Compound	System	Functional	Remark	Si···C separation of the attacked centre and the leaving atom [angstrom]	Separation between the Si under attack and the incoming molecule's Br [angstrom]	Br(molecule)–H(transferred) distance [angstrom]	Distance between the leaving-group carbon and the transferring hydrogen [angstrom]
hydrogenated amorphous silicon-carbon alloy (a-SiC:H) with 42 at.% H (model composition Si40C44H60)	reaction Si-CH3 + HBr → Si-Br + CH4 of one molecule with one Si-CH3 bond, one representative bond (d = 1.89 Å), attacked Si with 4 C neighbours, leaving C with 3 H and 1 Si neighbours at 111°, 111°, 112° to the bond, pre-reaction complex	r²SCAN+rVV10	the glass is a bond-switching model	1.88	3.98	1.51	3.92